DFT results

CdBeO2 [I-42d]; r²SCAN+rVV10; conduction-band density of states effective mass: 0.34 m0; valence-band DOS effective mass: 8.09 m0; minimum interband spacing to the next-higher band over near-edge electron states: 4.16 eV; minimum directional electron effective mass: 0.34 m0; electron effective mass in the heaviest direction: 0.35 m0; magnitude of the exchange splitting of the conduction band edge: 0.00 eV
CdMg5S6 [C2/m]; r2SCAN; conduction-band density of states effective mass: 0.71 m0; valence-band DOS effective mass: 0.89 m0; minimum interband spacing to the next-higher band over near-edge electron states: 1.89 eV; minimum directional electron effective mass: 0.36 m0; electron effective mass in the heaviest direction: 0.42 m0; magnitude of the exchange splitting of the conduction band edge: 0.00 eV
SnIn2O5 [Pnnm]; r2SCAN; conduction-band density of states effective mass: 0.26 m0; valence-band DOS effective mass: 7.40 m0; minimum interband spacing to the next-higher band over near-edge electron states: 2.40 eV; minimum directional electron effective mass: 0.25 m0; electron effective mass in the heaviest direction: 0.27 m0; magnitude of the exchange splitting of the conduction band edge: 0.00 eV
GeSeS [P21/c]; r²SCAN+rVV10, without spin-orbit coupling, at 300 K; conduction-band density of states effective mass: 1.19 m0; valence-band DOS effective mass: 6.72 m0